Simulation summary

Calculations on a substrate-free ZrO2 film 8 cation layers thick, cut parallel to the (110) plane of the monoclinic P21/c crystal (1 × (2 N replacing 3 O) per surface in a 39 Å² cell) with one-shot HSE06 on r2SCAN+rVV10 orbitals and geometries (remark: not checked against measurements) yield a surface energy σ (mean of both faces, relative to the crystal and free NH3 and H2O at 0 K) of 3.2 J/m2, an energy above the monoclinic bulk (space group P21/c), with NH3 and H2O referenced to the free molecules at 0 K of 971.7 meV per cation, a formation energy from the clean slab per 2 N substituted for 3 O (NH3 consumed, H2O released, negative if exothermic) of 4.472 eV and an ionization energy shift with respect to the bare film (referenced to the bulk band edge, average of both faces) of -0.19 eV.

Calculations on a Pca2_1 HfO2 (101) slab in vacuum (8 cation layers) (polar axis [001], coverage of 4 H2O per 36 Å² on each face, with 1 H⁺ per 36 Å² shifted from the positive face to the negative face) with r2SCAN on r2SCAN+rVV10 geometries (remark: not checked against measurements) yield a surface energy σ (mean of both faces, relative to the crystal and free H2O at 0 K) of -0.5 J/m2, an energy with respect to the bulk monoclinic (P21/c) phase and isolated H2O at 0 K of -79.5 meV per cation, a polymorph energy of the bulk from which the slab was cut, measured from the monoclinic (P21/c) bulk of 61.7 meV per cation and an E_ads(H2O) per cell vs. the bare slab (negative = favourable) of -11.792 eV.

Calculations on a Pca2_1 Hf0.5Zr0.5O2 (101) slab in vacuum (6 cation layers) (polar direction c, Hf/Zr/Hf/Zr plane sequence, 1×2 slab cell, O²⁻ addition (positive face) and removal (negative face), 1 of each per 74 Å² cell) with PBEsol on r2SCAN+rVV10 geometries (remark: not checked against measurements) yield a surface energy σ (mean of both faces) of 1.7 J/m2, a total energy relative to the bulk m-phase (P21/c) of 698.9 meV per cation, a polymorph energy of the bulk from which the slab was cut, measured from the monoclinic (P21/c) bulk of 55.2 meV per cation, a per-pair energy of adding charges to the surfaces of the bare film (negative means energetically favourable) of -1.060 eV and a difference in vacuum energy level, positively poled face minus negatively poled face of 0.53 eV.

Calculations on a free-standing (110) film of 5 cation layers cut from zinc blende (F-43m) GaN (indices in the a, b, c = 4.5, 4.5, 4.5 Å setting, adsorbate-free) with r2SCAN+rVV10 (remark: not checked against measurements) yield a surface energy σ (mean of both faces) of 2.3 J/m2, an E_rel (ref. bulk WZ, P63mc) of 821.3 meV per cation, an energy of the crystal that it was cut from relative to the bulk wurtzite (P63mc) phase of 13.6 meV per cation and a size of the vacuum-level shift from one face to the other of 0.00 eV.

Calculations on a freestanding anatase-phase (I41/amd) TiO2 nanosheet with (112) faces and 6 cation layers (exchange of one O for 2 Cl on both faces, 1 per face per 29 Å² cell) with r2SCAN on r2SCAN+rVV10 geometries (remark: not checked against measurements) yield a surface energy σ (mean of both faces, relative to the crystal and free HCl and H2O at 0 K) of 0.6 J/m2, an oxygen-to-chlorine substitution energy of the bare film per O replaced by 2 Cl (reactant HCl, byproduct H2O, negative if favorable) of -0.743 eV and a size of the vacuum-level shift from one face to the other of 0.00 eV.